{"compound": "MgCdCu3Si", "space_group": "P63mc, no. 186", "method": "PBEsol+D3(BJ)", "remark": "doubtful", "density of states within about 0.4 eV of the Fermi energy [states/eV per atom]": 0.228}
{"compound": "ZrTiSi4", "space_group": "P-1, no. 2", "method": "rev-vdW-DF2", "density of states within about 0.4 eV of the Fermi energy [states/eV per atom]": 0.300}
{"compound": "Zr2TiGa2", "space_group": "C2/m", "method": "DFT (r2SCAN)", "density of states within about 0.4 eV of the Fermi energy [states/eV per atom]": 0.860}
{"compound": "ZrNb3C3", "space_group": "R3m, no. 160", "system": "neutral vacancy on the Nb sublattice (V_Nb) (site 3 of 3), 28-atom supercell", "method": "DFT (LDA)", "density of states within about 0.4 eV of the Fermi energy [states/eV per atom]": 0.530}
{"compound": "Ca3AuIn3Ge2", "space_group": "P31m", "method": "hybrid DFT (HSE06)", "density of states within about 0.4 eV of the Fermi energy [states/eV per atom]": 0.168}
{"compound": "Ca2ZnGa6", "space_group": "C2/m, no. 12", "system": "neutral Ga self-interstitial (Ga_i), 36-atom supercell", "method": "DFT (r2SCAN)", "density of states within about 0.4 eV of the Fermi energy [states/eV per atom]": 0.287}
{"compound": "In3Sn5", "space_group": "Pmmm, no. 47", "method": "BEEF-vdW", "density of states within about 0.4 eV of the Fermi energy [states/eV per atom]": 0.526}
{"compound": "Ru2Cu3Pt5Al4", "space_group": "Amm2, no. 38", "method": "rev-vdW-DF2", "density of states within about 0.4 eV of the Fermi energy [states/eV per atom]": 0.670}
{"compound": "TaW2Mo", "space_group": "P4/mmm", "system": "Nb substituting for Ta, 1 in 8", "method": "vdW-DF2", "density of states within about 0.4 eV of the Fermi energy [states/eV per atom]": 0.452}
{"compound": "Ge2Si3C3", "space_group": "Amm2, no. 38", "method": "DFT (PBEsol)", "density of states within about 0.4 eV of the Fermi energy [states/eV per atom]": 0.121}
{"compound": "PtPbAsO6", "space_group": "P312, no. 149", "system": "neutral O self-interstitial (O_i), 27-atom supercell", "method": "r2SCAN+rVV10", "density of states within about 0.4 eV of the Fermi energy [states/eV per atom]": 0.182}
{"compound": "HfPtNi4", "space_group": "F-43m", "system": "neutral Ni vacancy, 24-atom cell", "method": "rMS-RPBEl", "density of states within about 0.4 eV of the Fermi energy [states/eV per atom]": 1.050}